Simulation summary

Crystal & Space group & Functional & Remark & Surface energy [J/m2] \\
\hline
Hf$_{3}$Cu$_{2}$Ag(001) slab & P4/nmm, #129 & DFT-r2SCAN & - & 1.16 \\
MgUHf$_{22}$O$_{24}$N$_{16}$(001) slab & Pm, #6 & DFT-r2SCAN & - & 1.36 \\
PtOsP$_{8}$F$_{24}$(01$\bar{1}$1) slab & R3m, #160 & r2SCAN+rVV10 & may be polar & 0.13 \\
Mg$_{4}$Sn$_{11}$Te$_{16}$(210) slab & P4/mmm, #123 & r2SCAN+rVV10 & - & 0.40 \\